Computed values

1. Li2MgGeSe4 (I-4): HSEsol ΔHf -1.03 eV per atom
2. potassium rhodium germanide (KRh2Ge2) (I4/mmm): DFT-r2SCAN total magnetic moment per atom 0.00 Bohr magnetons per atom
3. NaFeF4 (P-1): DFT-PBE density 3.08 g/cm3, decomposition energy (negative if stable) 44 meV per atom, energy of cohesion 4.14 eV per atom; vs lab value: NaFeF4 (NaNbO2F2 type, P21/c): density 3.28 g/cm³ (single crystal, measured density)
4. intermetallic YMnNi (P21/m): DFT-r2SCAN maximum magnetic moment on an individual atom 3.74 Bohr magnetons, saturation magnetization 0.00 T, absolute spin polarisation at the Fermi level 0.0 %, energetic preference for ferromagnetism over the lowest-lying alternative ordering -70.4 meV per magnetic atom
5. CsLiSO4 (Pna21): r²SCAN0 calculated energy band gap 8.42 eV
6. ScF3 (scandium fluoride) (I-4): DFT-r2SCAN density 4.16 g/cm3, energy of cohesion 5.77 eV per atom; vs lab value: ScF3 (Pm-3m): density 2.5 g/cm³, cohesive energy 5.86 eV per atom (heats of formation)
7. Cs3CoO3I (P21/m): r²SCAN+U+rVV10 cell volume per atom 30.5 Å³ per atom
8. RhBO3 (R-3c): DFT-HSE06 calculated Eg (direct) 3.27 eV
9. RbPbF3 (R-3): DFT-HSE06 total magnetic moment per atom 0.00 Bohr magnetons per atom
10. intermetallic MgTiCo2 (Fm-3m): DFT-PBE total magnetic moment per atom 0.00 Bohr magnetons per atom
11. intermetallic LiNiPtGa4 (P4/mmm): DFT-PBE cell volume per atom 14.9 Å³ per atom
12. CoB2O3F2 (R32): r²SCAN+U+rVV10 calculated Eg (direct) 3.63 eV
13. intermetallic CaBi3 (Pmma): DFT-r2SCAN cell volume per atom 31.9 Å³ per atom
14. barium lanthanum iron oxide (BaLaFe2O6) (P4/mmm): DFT-r2SCAN maximum magnetic moment on an individual atom 3.47 Bohr magnetons, saturation magnetization 0.00 T, absolute spin polarisation at the Fermi level 0.0 %, energetic preference for ferromagnetism over the lowest-lying alternative ordering -34 meV per magnetic atom
15. rubidium zinc antimonide (RbZn2Sb2) (I4/mmm): linear response in PBEsol λe-ph 0.39
16. thallium gold thorium telluride (TlAuThTe3) (Cmcm): r²SCAN+rVV10 total magnetic moment per atom 0.00 Bohr magnetons per atom